* Ru₂Si/InGaAs₂ (110) Schottky contact: r2SCAN with HSE06 band edges (remark: this method failed a lab check: a barrier's change between two contacts on one III–V crystal; this method failed a lab check: a barrier's change between two nitrides or other such compounds on Si or Ge) electron barrier -0.280 eV, hole barrier 0.799 eV
* TmMg (110)/cubic ZnS (110) Schottky contact: r2SCAN+rVV10 with HSE06 band edges (remark: this method failed a lab check: a barrier's change between two metals on one substrate; 4f levels left out) electron barrier 0.778 eV, hole barrier 2.63 eV